Simulation summary

Task: estimate the DFT-r2SCAN result for Li$_3$Mn$_3$RhS$_8$ [No. 166].
Answer: Mn 3d partial density of states at the Fermi level per eV per Mn atom 0.53, Rh 4d partial density of states at the Fermi level per eV per Rh atom 0.21 and S 3p partial density of states at the Fermi level per eV per S atom 0.30

Task: estimate the DFT-r2SCAN result for VMo$_2$Pd$_8$ [No. 12].
Answer: V 3d partial density of states at the Fermi level per eV per V atom 1.57, Mo 4d partial density of states at the Fermi level per eV per Mo atom 1.19 and Pd 4d partial density of states at the Fermi level per eV per Pd atom 0.46

Task: estimate the DFT-r2SCAN result for Ca$_2$Cu$_3$ZnAs$_4$ [No. 115].
Answer: Ca 3d partial density of states at the Fermi level per eV per Ca atom 0.072, Cu 3d partial density of states at the Fermi level per eV per Cu atom 0.069, Zn 3d partial density of states at the Fermi level per eV per Zn atom 0.002, As 4s partial density of states at the Fermi level per eV per As atom 0.021 and As 4p partial density of states at the Fermi level per eV per As atom 0.18

Q: What does DFT-r2SCAN give for LaGaSi [No. 194]?
A: The La 5d partial density of states at the Fermi level per eV per La atom is 0.26, the La 4f partial density of states at the Fermi level per eV per La atom is 0.11, the Ga 4s partial density of states at the Fermi level per eV per Ga atom is 0.062, the Ga 4p partial density of states at the Fermi level per eV per Ga atom is 0.14 and the Si 3p partial density of states at the Fermi level per eV per Si atom is 0.11.